ScInO<sub>2</sub>ClBr (space group Pmm2) by SCAN+rVV10 (remark: doubtful: it includes the strain energy of another functional's geometry) -> energy of mixing from Sc2O2ClBr and In2O2ClBr in the Pmm2 structure 35.46 meV/atom